Simulation summary

ordered BaZr0.5Ti0.5O3 [Fm-3m]
functional: SCAN
theoretical smallest direct gap: 2.824 eV

SnCsClIBr [P4/mmm]
functional: PBE0@PBE
theoretical smallest direct gap: 1.445 eV

Sn2TiSSe5 [P3m1], +1.5% uniaxial strain parallel to [11-20]
functional: HSE03
theoretical smallest direct gap: 0.741 eV

SnTiS4 [P3m1], -0.75% uniaxial strain parallel to [11-20]
functional: vdW-DF-C09
theoretical smallest direct gap: 0.509 eV

α-aluminum sulfide, biaxially strained by +2% in the (0001) plane
functional: RPBE+D3
theoretical smallest direct gap: 3.361 eV
measured: unstrained Al2S3 (P61): band gap 4.1 eV

lead chloride, two-dimensional structure, uniaxial ε = +0.5% along the shortest lattice translation
functional: RPBE
theoretical smallest direct gap: 3.742 eV

ordered Sn0.25Ge0.75Se [Pm], -1.5% uniaxial strain parallel to [010]
functional: DFT (PBE)
theoretical smallest direct gap: 0.819 eV

Ti2HfPb3O9 [Cmmm]
functional: DFT (PBE)
theoretical smallest direct gap: 2.137 eV

CdZnGe2O6 [R3]
functional: DFT (PBE)
theoretical smallest direct gap: 1.782 eV

ordered Sn0.125Si0.375Ge0.5 [I-42m], +2.4% shear deformation between [001] and [110]
functional: HSE06@PBE
theoretical smallest direct gap: 0.966 eV

zirconium diselenide, two-dimensional structure, +2.4% uniaxial strain along the shortest lattice vector, other dimensions fixed
functional: PBE0@PBE
theoretical smallest direct gap: 2.669 eV

scandium oxide [C2/m]
functional: DFT (PBE)
theoretical smallest direct gap: 3.883 eV
measured: Sc2O3 (Ia-3): band gap 5.7 eV

ZrS2 [Pca21]
functional: HSE06 hybrid DFT
theoretical smallest direct gap: 1.987 eV

Ga2AlP3 [Imm2], +6.75% shear strain between [001] and [100]
functional: DFT (PBE)
theoretical smallest direct gap: 1.611 eV

AlTaO4 [Cmmm]
functional: optB88-vdW
theoretical smallest direct gap: 1.912 eV

alpha-magnesium antimonide, biaxially strained by -2.25% in the (0001) plane
functional: DFT-LDA
theoretical smallest direct gap: 1.396 eV